| Crystal | Theory | Remark | E_max(proposed path) − ΣE(separately adsorbed reactants) [eV] |
|---|---|---|---|
| reaction NH₃* + I* → NH₂* + HI* on Al-terminated NiAl(100) | RPBE//rev-vdW-DF2 | no saddle, and the path may rise further | 2.00 |
| surface step MoO₂Cl₂* + SiI₃* → MoO₂Cl* + SiClI₃* on the silicon-terminated (110) face of Mo₅Si₃ | rev-vdW-DF2 | this method missed its lab check; close to its periodic image, so may depend on the cell's size; the barrier may be far too high, as the top wasn't joined to the reactant; no saddle, as the path falls straight to the products | 0.52 |
| step in which adsorbed Al(C₂H₅)₂ and adsorbed RuF₅ react to give adsorbed Al(C₂H₅)₂F and adsorbed RuF₄ on Al/Ru-terminated RuAl(110) | RPBE//rev-vdW-DF2 | a lower minimum lies just before the saddle; no saddle was found on the path; further bonds break past the saddle; the top lies below the separated reactants or products | -0.13 |
| reaction step from RhCl(PF₃)₂* and BH₂* to Rh(PF₃)₂* and BH₂Cl* on the Rh(211) facet | r²SCAN+rVV10//rev-vdW-DF2 | the same calculation in rev-vdW-DF2 missed its lab check; a bond is so stretched that an adsorbate may be little more than its pieces; the barrier may be far too high, as the path may not begin at the reactant's lowest pose; the path may not begin at the reactant's pose; no saddle, as the path falls straight to the products; the slab's lower magnetic state isn't used | 0.86 |
| reaction SiI* + H* → HI* + Si* on Mo/Si-terminated tetragonal MoSi2(110) | RPBE//rev-vdW-DF2 | no saddle was found on the path | 1.07 |
| surface reaction Ti(CH₃)Cl₃(ads) + H(ads) → Ti(CH₃)Cl₂(ads) + HCl(ads) on Si/Ti-terminated Ti₅Si₃(0001) | r²SCAN+rVV10//rev-vdW-DF2 | the same calculation in rev-vdW-DF2 missed its lab check; run without spin, with rev-vdW-DF2's change with spin added; the program warned about an electronic state; probably too high; no saddle, and the path may rise further | 3.59 |